{"compound": "α-cristobalite SiO2(101) with a single-silanol surface concentration of 4.9 × 10¹⁴ cm⁻²", "system": "reaction O-AlMe2* + Me2NNH2 → O-AlMe(NHNMe2)* + CH4 (co-reactant's ligand exchange; following O-H* + AlMe3 → O-AlMe2* + CH4; the grafted Al is bonded to one O and one OH of the surface), simulation box cross-sectional area: 1.63 nm2", "method": "transition-state theory on RPBE//r²SCAN+rVV10", "remark": "r2SCAN+rVV10 missed its lab check on barriers", "log10 k for the surface reaction of the adsorbed reactant (k in s⁻¹, 100 °C)": 0.8, "log10 k for the surface reaction of the adsorbed reactant (k in s⁻¹, 200 °C)": 3.1, "log10 k for the surface reaction of the adsorbed reactant (k in s⁻¹, 300 °C)": 4.6, "log10 k for the surface reaction of the adsorbed reactant (k in s⁻¹, 400 °C)": 5.6}
{"compound": "β-Ga2O3", "space_group": "C2/m", "system": "As on Ga's site, on the Ga site with 4 O neighbours at a mean 1.84 Å, net spin 0 μB at charge +2 and 1 μB at charge +1", "method": "DD-r²SCAN", "remark": "one charge is never the lowest (negative U); the host also self-traps holes; such values missed their lab check", "spectral width of the emission at T = 0 K (h⁺ capture, initial q = +1) [eV]": 0.71}
{"compound": "monoclinic hafnia", "space_group": "P2_1/c", "system": "niobium–silicon complex (NbHf–SiHf), total magnetization (μB): 0 for q = +1, 1 for q = 0", "method": "DFT-r2SCAN", "mass-weighted lattice relaxation ΔQ between the +1 and 0 charge states [amu^½ Å]": 1.37, "largest shift in atomic position between the relaxed +1 and 0 charge states [angstrom]": 0.11}
{"compound": "elementary step MoBr4* → MoBr3* + Br* on Si-terminated MoSi2(10-11) (hexagonal phase)", "method": "rev-vdW-DF2", "remark": "this method missed its lab check; the surface itself rearranges; it probably has a faster way to split", "barrier height from the adsorbed reactant to the transition state [eV]": 0.15, "transition-state energy referenced to the vapor-phase reactant [eV]": -3.14}
{"compound": "Ta-doped anatase TiO2 (I41/amd) with 1.56% of the Ti sites substituted (4.6×10²⁰ cm⁻³)", "system": "without spin-orbit coupling, periodic arrangement of neutral dopant atoms, undoped bulk r2SCAN cell dimensions", "method": "LAK on r²SCAN geometries", "remark": "not checked against measurements", "root-mean-square matrix element for electron scattering by dopants, multiplied by the cell volume, at wavevector transfer 0.66 Å⁻¹ and 0.12 eV from the band edge [eV Å³]": 5}
{"compound": "interstitial H near the interface of GeO2 on Ge(111)", "system": "6.2 Å into the Ge from interface 1, bonded to 2 Ge at charge +1, bonded to 1 Ge at charge -1", "method": "TASK", "remark": "one site in one model; shallow levels aren't counted", "q(E_F = E_VBM), Ge [e]": 1, "thermodynamically stable charge state for E_F at the Ge CBM [e]": -1}
{"compound": "bare VN(100)", "system": "recoil ejection of N from the surface, kick along the outward normal to the N atom, which has 5 N-V bonds to the surface and lies 0.09 Å below the highest atom, 0.67 nm² cell at 0 K", "method": "PBEsol on r²SCAN geometries", "remark": "not checked against measurements", "energy to remove a neutral N atom to infinity without relaxation [eV]": 7.80}
{"compound": "amorphous indium zinc oxide with an atomic In:Zn ratio of 1:5", "system": "In atom (bonded to 4 O and 1 H; to 5 O without the defect; 2.34 Å from the defect) at an O vacancy holding two H (charge +2; as one H on metal and a hydroxyl; the missing O was bonded to 2 In and 2 Zn; nearest metals Zn at 1.8 Å, In at 2.4 Å, In at 2.4 Å, Zn at 2.8 Å and Zn at 3.6 Å)", "method": "DFT-r2SCAN", "remark": "such values missed their lab check, which had only other elements; a learned potential made the glass", "¹¹⁵In nuclear quadrupole coupling constant (C_Q) [MHz]": -239, "asymmetry parameter η of the electric field gradient tensor": 0.45}
{"compound": "tantalum nitride (TaN)", "space_group": "P-62m", "system": "osmium in an interstitial position (Os(i))", "method": "PBEsol on r²SCAN geometries", "remark": "not checked against measurements; may not be converged with the cell's size", "heat of solution of Os from bulk osmium [eV]": 8.86}
{"compound": "O-vacancy defect near the interface of an amorphous La2O3 film on amorphous HfO2", "system": "4.9 Å from interface 1 in a-La2O3, coordinated by 4 La", "method": "DFT-HSE06", "remark": "one site in one model; the glass itself may hold the carrier; this method missed its lab check; includes rebonding", "vertical charge transition level above the VBM of amorphous La2O3 (charge -2 → -1) [eV]": 3.96, "E(q = -1, geometry of q = -2) − E(q = -1, relaxed geometry) [eV]": 0.61, "1D configuration coordinate offset ΔQ, charge states -1/-2 [amu^½ Å]": 5.9}
{"compound": "clean TiN(100) surface", "system": "surface N atom (bonded to 5 Ti, and to Si of the adsorbate; 0.4 Å above the adsorbate-free surface's top heavy atom) beside intact adsorbed SiBr4, adsorbed at a surface density of 0.86 × 10¹⁴ per cm²", "method": "RPBE ΔSCF on r²SCAN+rVV10 geometries", "remark": "its lab check passed, but had no case like this; partly dissociated, with a bond stretched by over 18%; at best metastable, as a reacted form is lower", "binding energy of the N 1s photoemission line (zero at the Fermi level, calibrated using one measured line) [eV]": 397.34, "E_B(N 1s) − E_B(substrate N 1s) [eV]": 0.12}
{"compound": "HfZrO4", "space_group": "Pc", "system": "La on Zr's site next to a vacancy of O, on the O site with 1 Hf + 2 Zr neighbours at a mean 2.11 Å, net spin 0 μB at charge +1 and 1 μB at charge 0", "method": "DD-r²SCAN", "remark": "the host also self-traps holes; such barriers missed their lab check, and real ones can be far lower", "nonradiative hole capture barrier in the Marcus approximation, charge state 0 before capture [eV]": 2.12}